| Compound | Space group | System | Theory | Remark | Result |
|---|---|---|---|---|---|
| rhombohedral Nb<sub>3</sub>Mo<sub>3</sub>Pt<sub>2</sub> | R32 | - | PBEsol | - | atomic volume 16 Å3/atom |
| rhombohedral ZrInSeS | R3m | hafnium substituting for zirconium, 1 in 7 | HSE06 | doubtful: the cells may differ in a second way, such as a distortion that only some of them made, so their differences needn't come from the stated change | ΔE<sub>sub</sub> -0.1 eV |
| TiCo2Al5 | I4/mmm | neutral C interstitial, 32-atom cell, from the pure elements | HSE06 | doubtful: it includes the strain energy of another functional's geometry | formation energy 0.1 eV |
| HfMoGe | Pnma | (001) surface, 12.4 Å film | r²SCAN+SOC | - | density of states within about 0.2 eV of the Fermi energy 0.508 states/eV per atom |
| SnGe | Cm | neutral Ge vacancy (next to 2 Ge and 2 Sn), 36-atom cell | PBEsol | - | density of states within about 0.4 eV of the Fermi energy 0.247 states/eV per atom |
| PtPdTe2Se2 | Pc | I substituting for Te (next to 1 Pd, 2 Pt and 1 Se), 1 in 8 | PET-OMAD-S (machine-learned potential) | - | ΔE<sub>sub</sub> 0.4 eV |
| tetragonal HfTiMoCu | P4mm | - | MACE-MPA-0 (machine-learned potential) | without LO-TO splitting | highest-frequency Γ mode without LO–TO splitting 214 1/cm |
| RbAuS2 | P4/mbm | (100) surface, 15.3 Å film | r²SCAN | - | ionization potential (IP) 5.5 eV |